Formula & Case & Method & Remark & Result \\
\hline
amorphous In-Ga-Zn oxide (In:Ga:Zn = 1:2:1) & 14 O atoms (those within 4 Å of the defect) at an O vacancy holding one H (charge -1; as H on metal; the missing O was bonded to 2 Ga and 1 Zn; nearest metals Ga at 1.4 Å, Ga at 2.1 Å, Zn at 2.6 Å, Ga at 2.9 Å and Ga at 3.1 Å) & DFT (r2SCAN) & not checked against measurements; a learned potential made the glass; it may ionize in a larger cell; metals trap two of the electrons, and in HSE06 such forms are almost never as stable as charge +1; without the cell's charged background, about 0.2 eV higher per unit of positive charge & average initial-state O 1s core-level binding energy shift relative to the same atoms in the defect-free structure -0.19 eV \\
amorphous In-Ga oxide (In:Ga = 1:1) & 17 O atoms (those within 4 Å of the defect) at an O vacancy holding two H (charge 0; as two H on metals; the missing O was bonded to 3 In and 1 Ga; nearest metals In at 1.9 Å, In at 2.1 Å, Ga at 2.4 Å, In at 2.5 Å and In at 3.9 Å) & DFT (r2SCAN) & not checked against measurements; a learned potential made the glass & average initial-state O 1s core-level binding energy shift relative to the same atoms in the defect-free structure 0.03 eV \\
indium gallium oxide (amorphous, 3 In per 1 Ga) & 12 non-hydroxyl O atoms (those within 4 Å of the defect) at interstitial H (charge -1; as a hydroxyl; nearest metals Ga at 2.3 Å, In at 2.6 Å, In at 2.8 Å, Ga at 3.0 Å and In at 3.3 Å) & DFT (r2SCAN) & not checked against measurements; a learned potential made the glass; the structure isn't a minimum in HSE06; it may ionize in a larger cell; metals trap two of the electrons, and in HSE06 such forms are almost never as stable as charge +1; includes a lasting rearrangement of the glass; without the cell's charged background, about 0.2 eV higher per unit of positive charge & average initial-state O 1s core-level binding energy shift relative to the same atoms in the defect-free structure 0.06 eV \\
gallium zinc oxide (amorphous, 5 Ga per 1 Zn) & 12 O atoms (those within 4 Å of the defect) at interstitial H (charge -1; as H on metal; nearest metals Zn at 1.6 Å, Ga at 1.8 Å, Ga at 2.7 Å, Ga at 2.8 Å and Ga at 2.8 Å) & DFT (r2SCAN) & not checked against measurements; a learned potential made the glass; usually not the lowest form at this charge; without the cell's charged background, about 0.2 eV higher per unit of positive charge & average initial-state O 1s core-level binding energy shift relative to the same atoms in the defect-free structure -0.20 eV \\
gallium zinc oxide (amorphous, 2 Ga per 1 Zn) & 17 O atoms (those within 4 Å of the defect) at an O vacancy holding two H (charge 0; as two H on metals; the missing O was bonded to 2 Ga and 2 Zn; nearest metals Zn at 1.7 Å, Ga at 2.0 Å, Ga at 2.2 Å, Zn at 2.4 Å and Zn at 3.5 Å) & DFT (r2SCAN) & not checked against measurements; a learned potential made the glass & average initial-state O 1s core-level binding energy shift relative to the same atoms in the defect-free structure 0.05 eV \\
amorphous In-Zn oxide (In:Zn = 1:5) & 14 O atoms (those within 4 Å of the defect) at an O vacancy holding one H (charge +1; as H on metal; the missing O was bonded to 1 In and 3 Zn; nearest metals In at 2.0 Å, Zn at 2.1 Å, Zn at 2.3 Å, Zn at 3.1 Å and Zn at 3.2 Å) & DFT (r2SCAN) & not checked against measurements; a learned potential made the glass; without the cell's charged background, about 0.2 eV higher per unit of positive charge & average initial-state O 1s core-level binding energy shift relative to the same atoms in the defect-free structure 0.03 eV \\
amorphous 1:4:1 indium-gallium-zinc oxide & 13 O atoms (those within 4 Å of the defect) at an O vacancy holding one H (charge -1; as H on metal; the missing O was bonded to 1 In and 2 Ga; nearest metals Ga at 1.8 Å, Ga at 2.0 Å, In at 2.5 Å, Zn at 3.3 Å and Ga at 3.4 Å) & DFT (r2SCAN) & not checked against measurements; a learned potential made the glass; it may ionize in a larger cell; metals trap two of the electrons, and in HSE06 such forms are almost never as stable as charge +1; without the cell's charged background, about 0.2 eV higher per unit of positive charge & average initial-state O 1s core-level binding energy shift relative to the same atoms in the defect-free structure 0.00 eV \\
amorphous In-Ga oxide (In:Ga = 2:1) & 12 O atoms (those within 4 Å of the defect) at interstitial H (charge -1; as H on metal; nearest metals Ga at 1.7 Å, In at 2.2 Å, In at 2.8 Å, Ga at 2.9 Å and Ga at 3.1 Å) & DFT (r2SCAN) & not checked against measurements; a learned potential made the glass; the structure isn't a minimum in HSE06; usually not the lowest form at this charge; without the cell's charged background, about 0.2 eV higher per unit of positive charge & average initial-state O 1s core-level binding energy shift relative to the same atoms in the defect-free structure 0.06 eV \\
amorphous In-Ga oxide (In:Ga = 1:5) & 20 non-hydroxyl O atoms (those within 4 Å of the defect) at an O vacancy holding two H (charge +2; as one H on metal and a hydroxyl; the missing O was bonded to 1 In and 2 Ga; nearest metals Ga at 1.8 Å, Ga at 1.9 Å, In at 2.5 Å, Ga at 3.2 Å and Ga at 3.6 Å) & DFT (r2SCAN) & not checked against measurements; a learned potential made the glass; without the cell's charged background, about 0.2 eV higher per unit of positive charge & average initial-state O 1s core-level binding energy shift relative to the same atoms in the defect-free structure 0.30 eV \\
amorphous 5:1:6 indium-gallium-zinc oxide & 18 O atoms (those within 4 Å of the defect) at an O vacancy with one H 2.7 Å away (charge -1; as H on metal; the missing O was bonded to 1 In and 3 Zn; the metals nearest to the vacant site are Zn at 1.6 Å, Zn at 1.8 Å, In at 2.0 Å, Zn at 2.2 Å and Zn at 3.1 Å) & DFT (r2SCAN) & not checked against measurements; a learned potential made the glass; it may ionize in a larger cell; metals trap two of the electrons, and in HSE06 such forms are almost never as stable as charge +1; without the cell's charged background, about 0.2 eV higher per unit of positive charge & average initial-state O 1s core-level binding energy shift relative to the same atoms in the defect-free structure -0.05 eV \\
amorphous In-Zn oxide (In:Zn = 1:2) & 14 non-hydroxyl O atoms (those within 4 Å of the defect) at two interstitial H from a split H2 (charge 0; as one H on metal and a hydroxyl; the metals nearest to either H are Zn at 1.6 Å, Zn at 2.4 Å, Zn at 2.4 Å, Zn at 2.5 Å and In at 2.6 Å) & DFT (r2SCAN) & not checked against measurements; a learned potential made the glass & average initial-state O 1s core-level binding energy shift relative to the same atoms in the defect-free structure 0.00 eV \\
indium zinc oxide (amorphous, 1 In per 1 Zn) & 17 O atoms (those within 4 Å of the defect) at an O vacancy with one H 2.3 Å away (charge -1; as H on metal; the missing O was bonded to 1 In and 3 Zn; the metals nearest to the vacant site are In at 1.5 Å, Zn at 1.7 Å, Zn at 1.9 Å, Zn at 2.4 Å and Zn at 3.4 Å) & DFT (r2SCAN) & not checked against measurements; a learned potential made the glass; it may ionize in a larger cell; metals trap two of the electrons, and in HSE06 such forms are almost never as stable as charge +1; without the cell's charged background, about 0.2 eV higher per unit of positive charge & average initial-state O 1s core-level binding energy shift relative to the same atoms in the defect-free structure 0.08 eV \\
amorphous In-Ga-Zn oxide (In:Ga:Zn = 1:3:6) & 12 O atoms (those within 4 Å of the defect) at an O vacancy (charge 0; the missing O was bonded to 1 Ga and 3 Zn; nearest metals Ga at 1.6 Å, Zn at 1.6 Å, Zn at 2.1 Å, Zn at 2.4 Å and Ga at 3.4 Å) & DFT (r2SCAN) & not checked against measurements; a learned potential made the glass & average initial-state O 1s core-level binding energy shift relative to the same atoms in the defect-free structure 0.03 eV \\
amorphous 3:2:1 indium-gallium-zinc oxide & 17 O atoms (those within 4 Å of the defect) at an O vacancy holding two H (charge 0; as two H on metals; the missing O was bonded to 1 In, 1 Ga and 1 Zn; nearest metals Ga at 1.8 Å, Zn at 1.9 Å, In at 2.2 Å, Ga at 3.2 Å and Ga at 3.5 Å) & DFT (r2SCAN) & not checked against measurements; a learned potential made the glass & average initial-state O 1s core-level binding energy shift relative to the same atoms in the defect-free structure 0.02 eV \\
gallium zinc oxide (amorphous, 1 Ga per 1 Zn) & 11 O atoms (those within 4 Å of the defect) at interstitial H (charge -1; as H on metal; nearest metals Ga at 1.5 Å, Zn at 2.1 Å, Ga at 2.7 Å, Zn at 2.9 Å and Ga at 3.1 Å) & DFT (r2SCAN) & not checked against measurements; a learned potential made the glass; usually not the lowest form at this charge; includes a lasting rearrangement of the glass; without the cell's charged background, about 0.2 eV higher per unit of positive charge & average initial-state O 1s core-level binding energy shift relative to the same atoms in the defect-free structure -0.09 eV \\
amorphous InGaZnO4 cooled from the melt at 3 K/ps & 13 O atoms (those within 4 Å of the defect) at an O vacancy (charge +2; the missing O was bonded to 3 Ga; nearest metals Ga at 1.6 Å, Ga at 2.1 Å, Ga at 2.7 Å, Ga at 2.7 Å and In at 3.2 Å) & DFT (r2SCAN) & not checked against measurements; a learned potential made the glass; includes a lasting rearrangement of the glass; without the cell's charged background, about 0.2 eV higher per unit of positive charge & average initial-state O 1s core-level binding energy shift relative to the same atoms in the defect-free structure -0.02 eV \\
amorphous 2:1:2 indium-gallium-zinc oxide & 91 O atoms, defect-free, quenched sample 5 & DFT (r2SCAN) & not checked against measurements; a learned potential made the glass & average initial-state O 1s binding energy shift of the 3 atoms bonded to 2 Ga and 1 Zn, relative to the average over all O atoms 0.23 eV; average initial-state O 1s binding energy shift of the 3 atoms bonded to 1 Ga and 2 Zn, relative to the average over all O atoms 0.00 eV; average initial-state O 1s binding energy shift of the 3 atoms bonded to 1 Ga and 3 Zn, relative to the average over all O atoms 0.07 eV; average initial-state O 1s binding energy shift of the 7 atoms bonded to 2 In and 1 Ga, relative to the average over all O atoms -0.12 eV; mean O 1s core-level binding-energy shift for the 7 sites with 2 In, 1 Ga and 1 Zn nearest neighbors (initial state, relative to the mean of all O sites) -0.08 eV; average initial-state O 1s binding energy shift of the 6 atoms bonded to 2 In and 1 Zn, relative to the average over all O atoms -0.42 eV \\
gallium zinc oxide (amorphous, 1 Ga per 2 Zn) & 13 O atoms (those within 4 Å of the defect) at an O vacancy holding one H (charge +1; as H on metal; the missing O was bonded to 4 Zn; nearest metals Zn at 1.7 Å, Zn at 2.0 Å, Zn at 2.2 Å, Zn at 2.7 Å and Zn at 3.2 Å) & DFT (r2SCAN) & not checked against measurements; a learned potential made the glass; without the cell's charged background, about 0.2 eV higher per unit of positive charge & average initial-state O 1s core-level binding energy shift relative to the same atoms in the defect-free structure 0.04 eV \\
amorphous In-Ga-Zn oxide (In:Ga:Zn = 1:1:4) & 11 O atoms (those within 4 Å of the defect) at an O vacancy holding one H (charge +1; as H on metal; the missing O was bonded to 1 In and 3 Zn; nearest metals Zn at 1.8 Å, Zn at 1.8 Å, Zn at 2.0 Å, In at 2.4 Å and Ga at 3.6 Å) & DFT (r2SCAN) & not checked against measurements; a learned potential made the glass; without the cell's charged background, about 0.2 eV higher per unit of positive charge & average initial-state O 1s core-level binding energy shift relative to the same atoms in the defect-free structure 0.14 eV \\
amorphous In-Ga oxide (In:Ga = 1:2) & 13 O atoms (those within 4 Å of the defect) at an O vacancy holding one H (charge -1; as H on metal; the missing O was bonded to 3 Ga; nearest metals Ga at 1.9 Å, Ga at 2.1 Å, Ga at 2.4 Å, Ga at 2.7 Å and Ga at 3.4 Å) & DFT (r2SCAN) & not checked against measurements; a learned potential made the glass; it may ionize in a larger cell; metals trap two of the electrons, and in HSE06 such forms are almost never as stable as charge +1; without the cell's charged background, about 0.2 eV higher per unit of positive charge & average initial-state O 1s core-level binding energy shift relative to the same atoms in the defect-free structure 0.11 eV \\
indium zinc oxide (amorphous, 2 In per 1 Zn) & 11 non-hydroxyl O atoms (those within 4 Å of the defect) at interstitial H (charge +1; as a hydroxyl; nearest metals In at 2.6 Å, In at 2.7 Å, In at 2.7 Å, Zn at 2.8 Å and In at 2.9 Å) & DFT (r2SCAN) & not checked against measurements; a learned potential made the glass; includes a lasting rearrangement of the glass; without the cell's charged background, about 0.2 eV higher per unit of positive charge & average initial-state O 1s core-level binding energy shift relative to the same atoms in the defect-free structure 0.01 eV \\
indium zinc oxide (amorphous, 1 In per 3 Zn) & 12 O atoms (those within 4 Å of the defect) at an O vacancy (charge +2; the missing O was bonded to 1 In and 3 Zn; nearest metals Zn at 2.3 Å, Zn at 2.3 Å, Zn at 2.5 Å, In at 2.5 Å and Zn at 3.1 Å) & DFT (r2SCAN) & not checked against measurements; a learned potential made the glass; includes a lasting rearrangement of the glass; without the cell's charged background, about 0.2 eV higher per unit of positive charge & average initial-state O 1s core-level binding energy shift relative to the same atoms in the defect-free structure 0.14 eV \\
amorphous In-Zn oxide (In:Zn = 5:1) & 12 O atoms (those within 4 Å of the defect) at interstitial H (charge -1; as H on metal; nearest metals In at 1.9 Å, In at 2.0 Å, Zn at 2.7 Å, In at 3.2 Å and In at 3.4 Å) & DFT (r2SCAN) & not checked against measurements; a learned potential made the glass; usually not the lowest form at this charge; without the cell's charged background, about 0.2 eV higher per unit of positive charge & average initial-state O 1s core-level binding energy shift relative to the same atoms in the defect-free structure -0.07 eV \\
amorphous In-Ga-Zn oxide (In:Ga:Zn = 3:1:1) & 14 O atoms (those within 4 Å of the defect) at an O vacancy holding one H (charge -1; as H on metal; the missing O was bonded to 2 In and 2 Zn; nearest metals Zn at 1.7 Å, In at 1.9 Å, Zn at 2.2 Å, In at 2.4 Å and Zn at 3.3 Å) & DFT (r2SCAN) & not checked against measurements; a learned potential made the glass; it may ionize in a larger cell; metals trap two of the electrons, and in HSE06 such forms are almost never as stable as charge +1; without the cell's charged background, about 0.2 eV higher per unit of positive charge & average initial-state O 1s core-level binding energy shift relative to the same atoms in the defect-free structure -0.12 eV \\